Computed values

| Crystal | Space group | Theory | Volumetric mass density [g/cc] | ⟨dNN⟩ [Å] | Unit-cell edge length a [Å] | Mean bond length between the Ti site and its 8 nearest neighbours [Å] |
|---|---|---|---|---|---|---|
| Ti7Ni | Im-3m | r2SCAN | 5.103 | 2.750 | 6.352 | 2.750 |